First-principles data

LDA run on ZrGeO4 (No. 65) finished: direction-averaged hole mass mh (harmonic mean) = 1.658 m₀
LDA run on AgK5O2Po (No. 123) finished: direction-averaged hole mass mh (harmonic mean) = 1.093 m₀, Hill-averaged shear modulus GH = 12.32 GPa, E_Hill = 32.11 GPa, C11 = 49.30 GPa, C12 = 10.60 GPa
r²SCAN run on VGaO4 (No. 216) (remark: doubtful) finished: direction-averaged hole mass mh (harmonic mean) = 2.929 m₀
r²SCAN run on Ga5NP4 (No. 44) finished: direction-averaged hole mass mh (harmonic mean) = 0.340 m₀
LDA run on Mg2CdZn3O6 (P3m1) finished: direction-averaged hole mass mh (harmonic mean) = 1.077 m₀
r²SCAN run on In2Li2STe3 (No. 5) finished: direction-averaged hole mass mh (harmonic mean) = 0.417 m₀
OFR2 run on NbAl2KO6 (No. 146) (remark: doubtful) finished: direction-averaged hole mass mh (harmonic mean) = 3.607 m₀
mBEEF run on Be2Ge2P3Bi (No. 5) finished: direction-averaged hole mass mh (harmonic mean) = 0.209 m₀